Computed values

Task: estimate the r2SCAN shifted to the HSE06 gap result for AgClF (C2/c).
Answer: 589 nm refractive index 2.28

Task: estimate the r2SCAN result for neutral Vac_Nb in Nb5Cu4Si4 (I4/m) (2a site (0, 0, 0), Nb-rich conditions) (remark: ends as Cu on Nb's site, 4.4 Å from a vacancy of Cu).
Answer: net moment change 0.0 μB

Q: What does r2SCAN with HSE06 band edges give for Vac_O in AgMnO4 (P2_1/c) (4e site (0.2, 0.65, 0.09), in equilibrium with the decomposition products of the host)?
A: The defect formation energy at the valence band maximum (q = 0) is 1.57 eV.

Task: estimate the r2SCAN result for Ca2PdAuP2 (P-6m2).
Answer: Au quadrupolar coupling constant C_Q (absolute value) 614 MHz and highest-frequency Au NQR line 307 MHz

Q: What does r2SCAN give for Cu2CdSiTeS3 (Cm)?
A: The Cu rms displacement from equilibrium along a, ⟨u_a²⟩^(1/2), at 298 K is 0.130 angstrom, the rms displacement of Cu along the b axis at 298 K is 0.130 angstrom, the √⟨u_c²⟩ of Cu at 298 K is 0.130 angstrom, the Cd rms displacement from equilibrium along a, ⟨u_a²⟩^(1/2), at 298 K is 0.116 angstrom, the rms displacement of Cd along the b axis at 298 K is 0.125 angstrom and the √⟨u_c²⟩ of Cd at 298 K is 0.132 angstrom.

Q: What does r2SCAN with HSE06 band edges give for W_Nb in KLi4NbO5 (P-1) (defect formation energy minimized over growth conditions)?
A: The formation energy for E_F in the middle of the band gap is -0.52 eV.

Task: estimate the r2SCAN+SOC result for CB electrons in Zn2InGaO5 (P6_3/mmc).
Answer: maximum PF/τ at 600 K 5.4 ×10¹⁰ W/(m K² s) and maximum PF/τ at 900 K 9.7 ×10¹⁰ W/(m K² s)

Task: estimate the HSE06 result for H_i in TaPtGa (F-43m).
Answer: (+/-) thermodynamic transition level above the valence band edge 1.13 eV and (+/-) thermodynamic transition level below the conduction band edge 0.50 eV

Task: estimate the r2SCAN+U result for SrEuMnO4 (I4mm).
Answer: average QTAIM atomic volume of Sr 15.7 Å³, average QTAIM atomic volume of Eu 16.4 Å³, average QTAIM atomic volume of Mn 6.8 Å³ and average QTAIM atomic volume of O 12.9 Å³

Task: estimate the r2SCAN+U shifted to the HSE06 gap result for La4MgTi3O12 (P-1).
Answer: α_dir(589 nm) 5.4 per μm

Task: estimate the r2SCAN+rVV10 with HSE06 band edges result for Pnnm Bi2O2S(110) on R-3m Ba3Nb2O8(01-12) (remark: this method missed its lab check).
Answer: conduction band offset E_c(film) − E_c(substrate) -2.72 eV

Task: estimate the r2SCAN+rVV10 with HSE06 band edges result for Bi_i in BiInTe2 (R3m) (defect formation energy minimized over growth conditions) (remark: further charges may be stable; The perfect crystal gains by a distortion that a defect or a carrier set off in another calculation, so it is probably unstable at 0 K, and these numbers are for the undistorted form).
Answer: formation energy for E_F in the middle of the band gap 0.61 eV

Task: estimate the r2SCAN result for KMo2O2Cl6 (C2/m).
Answer: Néel point 137 K and fastest spin-wave speed 11 km s⁻¹

Task: estimate the r2SCAN result for Cu2CdSiS4 (I-42m).
Answer: hole effective mass including the polaron correction 1.2 m0

Q: What does r2SCAN give for the amorphous TiO2/InAlAs2 interface (remark: a learned potential made the glass; this method failed its lab check)?
A: The density ρ of the insulating film is 3.211 g/cm^3 and the gate dielectric optical permittivity ε_opt is 4.547.

Q: What does r2SCAN give for an Ag3Sb contact on InAlAs2(001)?
A: The interface energy E_int is 0.62 J m⁻².

Q: What does r2SCAN give for ReZr on amorphous SiO2 (remark: a learned potential made the glass)?
A: The ideal work of separation with unrelaxed surfaces is 2.641 J m⁻².

Q: What does r2SCAN+rVV10 with HSE06 band edges give for La_Ba in Ba2OSe (Pmn2_1) (2a site at x = 0, y = 0.07, z = 0, growth conditions giving the lowest defect formation energy) (remark: further charges may be stable)?
A: The formation energy for E_F in the middle of the band gap is -0.60 eV.

Q: What does r2SCAN give for Pd3Ag3Au2 (Pmmm)?
A: The electric field gradient V_zz at Au is 4.75 ×10²¹ V/m², the Au-site field-gradient asymmetry parameter is 0.82, the Au quadrupolar coupling constant C_Q (absolute value) is 62.9 MHz and the highest-frequency Au NQR line is 34.8 MHz.

Task: estimate the HSE06+SOC result for CaPtGe2 (Immm).
Answer: intrinsic Seebeck coefficient at room temperature -4 uV/K and intrinsic Seebeck coefficient at 600 K -7 uV/K

Q: What does G0W0@r2SCAN, plus r2SCAN's shift by spin-orbit coupling give for InVO4 (Cmcm) (at the r2SCAN geometry)?
A: The calculated minimum direct energy gap is 5.18 eV.

Q: What does HSE06+SOC give for In0.4375Al0.375Ga0.1875P/In0.25Al0.75As on GaAs(001)?
A: The conduction band offset E_c(second layer) − E_c(first layer) is -0.058 eV and the calculated energy gap of the first layer is 2.233 eV.

Q: What does r2SCAN+SOC give for CrFe6Ge (P4/mmm)?
A: The MAE per unit volume is -0.37 MJ/m³ and the MCA energy is -0.031 meV per magnetic atom.

Task: estimate the r2SCAN+SOC result for Mn3CoRu2As3 (Amm2).
Answer: MAE per unit volume 0.045 MJ/m³ and MCA energy 0.012 meV per magnetic atom

Q: What does r2SCAN give for LaPt2B (P6_222)?
A: The √⟨u_c²⟩ of La at 298 K is 0.084 angstrom, the rms vibrational amplitude of lanthanum in a direction perpendicular to c at 298 K is 0.083 angstrom, the √⟨u_c²⟩ of Pt at 298 K is 0.088 angstrom, the rms vibrational amplitude of platinum in a direction perpendicular to c at 298 K is 0.090 angstrom, the √⟨u_c²⟩ of B at 298 K is 0.099 angstrom and the rms vibrational amplitude of boron in a direction perpendicular to c at 298 K is 0.088 angstrom.

Task: estimate the HSE06 result for Cr_i in galena (PbS) (Fm-3m) (remark: further charges may be stable).
Answer: (2+/+) thermodynamic transition level above the valence band edge 0.36 eV and (2+/+) thermodynamic transition level below the conduction band edge 0.44 eV

Task: estimate the HSE06 result for Cr_Al in amorphous Al2O3 (site-averaged) (remark: this method missed its lab check; a learned potential made the glass).
Answer: vertical trap level above the valence band edge for q = +2 → +1 1.75 eV, energy separation from the vertical +2 → +1 level up to the conduction band edge 3.70 eV, vertical trap level above the valence band edge for q = +1 → 0 2.94 eV, energy separation from the vertical +1 → 0 level up to the conduction band edge 2.52 eV, vertical trap level above the valence band edge for q = -1 → 0 2.38 eV and energy separation from the vertical -1 → 0 level up to the conduction band edge 3.09 eV

Task: estimate the r2SCAN+rVV10 with dielectric-dependent hybrid r2SCAN band edges result for ZnGeP2(100) (I-42d) on top of GaP(100) (F-43m), lattice match 2 (remark: not checked against measurements).
Answer: valence band offset E_v(film) − E_v(substrate) 0.16 eV and conduction band offset E_c(film) − E_c(substrate) -0.26 eV

Task: estimate the r2SCAN with HSE06 band edges result for O_F in rhombohedral YOF (R-3m) (defect formation energy minimized over growth conditions).
Answer: defect formation energy at the valence band maximum (q = +2) -0.85 eV, defect formation energy at the valence band maximum (q = +1) -0.13 eV, defect formation energy at the valence band maximum (q = 0) 1.58 eV and defect formation energy at the valence band maximum (q = -1) 2.86 eV

Task: estimate the r2SCAN+rVV10 result for LaAuBi (C2/m).
Answer: Au quadrupolar coupling constant C_Q (absolute value) 260 MHz and highest-frequency Au NQR line 131 MHz

Task: estimate the r2SCAN result for Hg2OsF8 (P-1).
Answer: electric field gradient V_zz at Hg 21.6 ×10²¹ V/m², Hg-site field-gradient asymmetry parameter 0.40, Hg quadrupolar coupling constant C_Q (absolute value) 202 MHz, highest-frequency Hg NQR line 104 MHz, electric field gradient V_zz at Os 17.3 ×10²¹ V/m² and Os-site field-gradient asymmetry parameter 0.56

Q: What does r2SCAN give for Cr3Ni13 (Amm2)?
A: The N(E_F) is 1.10 per eV per atom.